- In3AlO6 in Cmc2_1, on the lattice of Lu3AlO6: HSE06 (remark: doubtful: the result may have an error that comes from the set-up or the analysis) ⟨dNN⟩ (In site, 7-fold coordination) 2.358 angstrom